Calculated properties

Task: estimate the HSE06 hybrid DFT result for the (100) surface of FePdNi (I4mm) (6.5 Å film).
Answer: work function 4.09 eV

Task: estimate the DFT-LDA result for the Pd₅Zn(101̄0) surface (P6̄2m, no. 189) (4.1 Å thick film).
Answer: density of states within about 0.2 eV of the Fermi level 1.770 states/eV per atom

Task: estimate the r2SCAN meta-GGA result for the BaSrCrO₄(010) surface (P2₁/m, no. 11) (8.7 Å thick film).
Answer: electron affinity 2.45 eV

Q: What does r2SCAN meta-GGA give for RuNiCu₉Al (P3m1, no. 156)?
A: The lattice constant a is 4.046 Å and the lattice constant c is 9.985 Å.

Task: estimate the HSE06 hybrid DFT result for a neutral Mo vacancy (site 1 of 3) in WMo5N6 (R32) (48-atom cell, from the pure elements) (remark: doubtful: it includes the strain energy of another functional's geometry).
Answer: formation energy -1.51 eV

Q: What does DFT (PBEsol) give for the Mg₃Y₃PdCu₂(101̄0) surface (P6̄2m, no. 189) (12.8 Å thick film)?
A: The density of states within about 0.2 eV of the Fermi level is 0.925 states/eV per atom.

Q: What does optB88-vdW give for the point defect Ge_{Si} (5-fold site) in SrNiSi₃ (I4mm, no. 107) (1 out of 27) (remark: doubtful: it includes the strain energy of another functional's geometry)?
A: The substitution energy is -0.04 eV.

Q: What does DFT (PBEsol) give for B2 NiAl (Pm3̄m, no. 221)?
A: The lattice constant a is 2.863 Å.
When it is measured, a = 2.88 Å (CsCl type, 298 K).

Q: What does SevenNet-0 (machine-learned potential) give for Ta₃Nb₄Mn (P4/mmm, no. 123)?
A: The formation energy is -0.02 eV per atom.

Q: What does HSE06+D3 give for a sheet of Sb2Te3 (P-3m1) (2 layers)?
A: The ionization energy is 5.00 eV.

Task: estimate the MS-PBEl result for the Al₂SiSe(110) surface (I4̄2d, no. 122) (8.0 Å thick film).
Answer: ionization energy 5.19 eV

Task: estimate the SevenNet-l3i5 (machine-learned potential) result for CaNiAl (Pbcm, no. 57).
Answer: shear modulus (Hill average) 30.33 GPa, Young's modulus (Hill average) 78.98 GPa, Poisson's ratio (Hill average) 0.302, longitudinal speed of sound in a polycrystal 5.440 km/s, transverse speed of sound in a polycrystal 2.897 km/s and elastic Debye temperature 359.5 K